{"formula": "amorphous InGaZnO4 (cooled at 270 K/ps)", "case": "O atom (bonded to 2 In and 1 Ga at 1.85 to 2.14 Å) (the lower in coupling of 2 such), defect-free, quenched sample 5", "xc": "LAK on r2SCAN geometries", "remark": "such values missed their lab check; a learned potential made the glass", "C_Q (e²qQ/h) of ¹⁷O [MHz]": 4.00}